Simulation summary

compound	case	functional	remark	O 1s core-level binding energy (CLBE, from the surface's pre-adsorption vacuum level, aligned to one measured peak) [eV]	O 1s binding energy shift relative to the substrate peak [eV]
HfO<sub>2</sub>(-111) (monoclinic, hydroxylated, 2.3 terminal OH nm⁻² + 2.3 bridging OH nm⁻²)	O atom (bonded to C and Hf; one of 2 alike) of intact adsorbed Hf(OiPr)4, coverage 0.57 per nm²	PBEsol ΔSCF on r2SCAN+rVV10 geometries	its lab check passed, but had no case like this	535.81	0.46